DFT results

| Formula | Case | Functional | Remark | Result |
|---|---|---|---|---|
| diamond (carbon) | nearest-neighbor V_C–V_C pair, charge -1, spin 1/2, about Cs symmetry, nucleus: C with 3 C at 1.50 to 1.51 Å, 3.05 Å from the atom with the most spin | r2SCAN on HSE06 geometries | may be spin-contaminated; in a test radical the isotropic part was over 25% off the all-electron value | isotropic ¹³C hyperfine coupling a 193 MHz; axial ¹³C hyperfine coupling b (A∥ = a + 2b) 44.8 MHz |
| bare Pt(111) | C atom (in CH3In; bonded to 3 H and In) of reacted InMe3 (split into CH3In (on Pt) and 2 × CH3 (on Pt)), coverage 0.94 per nm² | r2SCAN on r2SCAN+rVV10 geometries | other products may be lower; a charge-transfer final state, so the main line may lie higher | Bader charge of C (with the core hole, counting its charge) -1.19 e; adsorbate's gain of Bader electrons with the core hole (which overstates the charge transfer) 0.82 |